Bi2Te3 (R3m) by r²SCAN+D4 => calculated band-gap energy 0.62 eV [experiment: Bi2Te3 (R-3m): band gap = 0.15 eV (0 K)]
Pb6Sn4S6Te3Se (Cm) by PET-MAD-S 1.6 (machine-learned potential) => volume per atom 28.8 A^3/atom
B2 YbIr(1 1 0) surface, 13.9 Å slab by HSEsol => work function φ 3.54 eV
Mo2S2SeTe (P3m1), Se_Mo^× defect (next to 3 S and 3 Te), 24 atoms per supercell, pure elements as reference by rev-vdW-DF2 => E_form 4.41 eV
AuAgCu2 (Pmmm) by DFT-PBEsol => v_t (polycrystal) 1.862 km/s, θ_D from the mean sound velocity 258.4 K
Y3Sn7 (Cmmm), (010) surface, 13.1 Å film by DFT-PBEsol => electronic density of states near the Fermi level (within about 0.2 eV) 0.668 states/eV per atom
Y6Cu6TeSe2 (P-62m) by DFT-PBEsol => volume per atom 21.3 A^3/atom
Al2Te5 (Cmc21) by DFT (LDA) (remark: doubtful: it includes the strain energy of another functional's geometry) => ΔE_f -0.28 eV atom⁻¹
IrPt3Ge4 (Pm), neutral Ge vacancy (next to 1 Ir and 5 Pt), 32-atom cell, from the pure elements by DFT-PBEsol => E_form 2.11 eV
PdNiGe (P4/nmm), neutral He interstitial, 24-atom cell by DFT-PBEsol => electronic density of states near the Fermi level (within about 0.4 eV) 0.243 states/eV per atom
Hf2ZrTiS8 (P1), N_S defect (site 8 of 8), 1/16 substitution by HSE06+D3(BJ) (remark: doubtful: it includes the strain energy of another functional's geometry) => substitution energy 2.19 eV
VCo5 (Cmmm) by MACE-MPA-0 (machine-learned potential) => bulk modulus 215 GPa
Mg3YRhNi7 (Cm) by r²SCAN+SOC => electronic density of states near the Fermi level (within about 0.4 eV) 0.892 states/eV per atom
CdZn3Te4(0 1 0) surface (Cm), 10.9 Å slab by AM05 => EA 3.41 eV
In4Te2SeS (R3m), Cl substituting for Te (site 2 of 2), 1 in 8 by PET-MAD-S 1.6+D3(BJ) (machine-learned potential) => substitution energy -0.62 eV
Cs3Au2Br (P4/mmm) by DFT-HSE06 => length of lattice vector a 4.372 Å, c 13.21 Å, density 5.741 g/cm3, mean distance to the closest neighbouring atom 3.779 Å, shortest interatomic distance 3.770 Å